First-principles data

| crystal | case | theory | remark | result |
|---|---|---|---|---|
| single Sn atom on freestanding 1T-TiS₂ monolayer with one S vacancy in the top S layer | where it lands from above, in a periodic sheet of 47 atoms | r2SCAN+rVV10 | - | work function (on the atom's side) 5.39 eV |
| amorphous HfO₂ with 6.7×10¹⁴ OH/cm² | reaction [C2H5S]* + HfCp(NMe2)3 → NMe2* + [C2H5S]Hf(C5H5)(NMe2)2 (HfCp(NMe2)3 = (cyclopentadienyl)tris(dimethylamido)hafnium) at a full inhibitor layer of ethanethiol (bound by EtSH + OH* → C2H5S* + H2O; 3.3 per nm²), less one molecule per cell,, 1.19 nm² cell, gas at 10 Pa | transition-state theory on HSE06-D3(BJ)//r2SCAN+rVV10 | not checked against measurements; one patch of a glass that a learned potential made; the separated products may be too high; with estimated vibrations | Arrhenius activation energy of desorption of the gaseous product (250 °C) 1.32 eV; log10 of the rate constant of desorption of the gaseous product in s⁻¹ (250 °C) 10.6 |
| free-standing (010) slab of monoclinic (P21/c) ZrO₂ with 6 cation layers | 2×1 cell, bare | r2SCAN+rVV10 | not checked against measurements | surface energy (mean of both faces) 1.6 J/m2; energy relative to the bulk monoclinic (P21/c) phase 446.5 meV per cation; magnitude of the difference between its faces' vacuum levels 0.00 eV |
| O at an interstitial site in amorphous In-Ga-Zn oxide (In:Ga:Zn = 5:1:6 at. ratio) | at a site where it rests at charge 0 as a peroxide ion, with O bonded to Zn at 2.00 Å, In at 2.18 Å, and O bonded to Zn at 2.05 Å, In at 2.20 Å, In at 2.34 Å, Fermi level at the conduction band minimum, against ½O2 | DD-PBE0 | a learned potential made the glass; not checked against measurements, and a related check on crystals missed; a single hole may be bound too weakly; one site in one model; includes a lasting rearrangement of the glass | formation energy (charge -1) 0.21 eV |
| gaseous Fe(C4H6)(CO)3⁺ | cation of: (butadiene)tricarbonyliron | ωB97M-V//ωB97X-D3(BJ) | - | ground-state spin multiplicity 2 |
| the reactant complex of the gas-phase insertion InCl3 + SiF2 → In(SiClF2)Cl2 | singlet | ωB97M-V//ωB97X-D3(BJ) | not checked against measurements | enthalpy at 298 K relative to the separated reactants -51.5 kJ/mol |
| neutral S atom interacting with a neutral Xe atom in vacuum | lowest electronic state found | scalar-relativistic r2SCAN | - | highest occupied orbital energy (0.6 Å apart) -2.61 eV; highest occupied orbital energy (0.7 Å apart) -4.01 eV; highest occupied orbital energy (0.8 Å apart) -4.17 eV; highest occupied orbital energy (0.9 Å apart) -3.32 eV; highest occupied orbital energy (1 Å apart) -4.30 eV; highest occupied orbital energy (1.1 Å apart) -4.40 eV |
| an adlayer of NO on Rh(111) | 1.01 nm² cell | optB88-vdW//rev-vdW-DF2 | lies above a mixture of thinner and denser layers in rev-vdW-DF2 | mean adsorption energy per adsorbate (negative if bound) (13.9 per nm²) -1.99 eV |
| c-Si | complex of oxygen at an interstitial site and a substitutional aluminum atom (Oᵢ–Al_{Si}), charge +1, C2v symmetry, local vibrational mode: the 3rd highest of 3 | RPBE at r2SCAN's lattice | - | harmonic wavenumber (64-site cell, one k-point) 532 cm-1 |
| precursor complex in the gas-phase ligand metathesis of RhF₆ with AlCl₃ giving RhClF₅ and AlCl₂F | quartet | ωB97X-D3(BJ) | - | entropy at 298 K and 1 bar relative to the separated reactants -142.6 J/(mol K); F-Al distance (additional bond between the two reactants) 1.87 Å; F-Al Mayer bond order (additional bond between the two reactants) 0.55; total Hirshfeld charge on the first reactant's atoms -0.14 e; net spin population on the first reactant's atoms 1.99 |
| (001)-oriented tetragonal BaTiO₃ film (P4mm) sandwiched between shorted oxygen-terminated RuO₂(110) electrodes | 11 cation planes thick, ending in BaO, rutile RuO2 strained to fit the film, single domain, at the interface that the polarization points toward | r2SCAN+rVV10 | not checked against measurements; an interface reacted | distance from the film's outermost cations to the electrode's first plane 1.99 Å; buckling of the electrode's first plane 0.18 Å; Bader charge of the nearer half of the electrode -1.76 e/nm²; mean Bader charge of the film's outermost O -1.18 e; greatest height of the film's O beyond its outermost cations 1.08 Å |
| Se vacancy near the interface of h-BN on monolayer WSe2 | 1.6 Å into the monolayer WSe2 from interface 2, at a site bonded to 3 W | HISS | one site in one model; includes a wider rearrangement of the stack; not converged with the cell's size; the same calculation in HSE06 missed its lab check | effective correlation energy U (charge -1) 0.92 eV |
| zinc-blende-type GaN alloyed with Gd at a cation fraction of 50% | stress-free, one quasi-random Ga24Gd24N48 cell | r2SCAN+rVV10 | - | mean Bader charge of Ga 1.57 e; mean Bader charge of Gd 1.85 e; mean Bader charge of N -1.71 e |
| low-density amorphous InGaZnO₄ (5.24 g/cm³) | Zn atom (bonded to 4 O at 1.90 to 2.02 Å), defect-free, quenched sample 7 | DFT-r2SCAN | such values missed their lab check; a learned potential made the glass | quadrupole coupling C_Q of ⁶⁷Zn 18.1 MHz; field-gradient asymmetry η 0.24 |
| diffusion of the Al self-interstitial along the coincidence interface of NiAl(110) with two sheets of graphene | matched at 9:20 surface cells, rotated by 30°, graphene strained by 0.8% and -1.2% | RPBE+D4 | the same calculation in r2SCAN missed its lab check; an idealized interface; its dispersion energy is unsure; the defect's lowest form includes an antisite, and might come apart | migration barrier in the easiest direction minus the bulk's 0.43 eV; migration barrier in the easiest direction minus the bulk's, plus the segregation energy -4.24 eV |
| oxygen vacancy (V_O) in amorphous gallium zinc oxide with Ga:Zn = 2:1 | 168-atom sample no. 5 | r2SCAN + transition-state theory | a learned potential made the glass; not checked against measurements; a lower path may be missing | activation energy of the defect's diffusivity (charge +2, 100 to 400 °C) 1.31 eV; log10 of the diffusivity's Arrhenius prefactor in cm²/s (charge +2, 100 to 400 °C) -3.1 |